Calculations on Cu(acac)2 adsorbed on Al/Cu-terminated θ-CuAl2(101) (acac: acetylacetonate) with detailed balance with unit sticking on RPBE//rev-vdW-DF2 (remark: the same calculation in rev-vdW-DF2 missed its lab check on binding energies; some starts fell apart, so it may be short-lived) yield a log10(k_des/s⁻¹) at 200 °C of -3.7, a log10(k_des/s⁻¹) at 300 °C of 0.2 and a log10(k_des/s⁻¹) at 400 °C of 2.9. Calculations on Al(acac)Cl2 adsorbed on Al/Cu-terminated η2-CuAl(001) (axes b < c < a) (acac: acetylacetonate) with detailed balance with unit sticking on r2SCAN+rVV10//rev-vdW-DF2 (remark: the same calculation in rev-vdW-DF2 missed its lab check on binding energies) yield a log10(k_des/s⁻¹) at 200 °C of -6.6, a log10(k_des/s⁻¹) at 300 °C of -2.0 and a log10(k_des/s⁻¹) at 400 °C of 1.1. Calculations on adsorbed IrO2 on Ir(100) with detailed balance with unit sticking on RPBE//rev-vdW-DF2 (remark: the same calculation in rev-vdW-DF2 missed its lab check on binding energies) yield a log10(k_des/s⁻¹) at 200 °C of -21.2, a log10(k_des/s⁻¹) at 300 °C of -14.4 and a log10(k_des/s⁻¹) at 400 °C of -9.6. Calculations on Ru(acac)2(CO)2 adsorbed on Al/Ru-terminated RuAl(110) (acac: acetylacetonate) with detailed balance with unit sticking on r2SCAN+rVV10//rev-vdW-DF2 (remark: the same calculation in rev-vdW-DF2 missed its lab check on binding energies; the slab's lower magnetic state isn't used) yield a log10(k_des/s⁻¹) at 200 °C of -17.9, a log10(k_des/s⁻¹) at 300 °C of -10.9 and a log10(k_des/s⁻¹) at 400 °C of -6.0.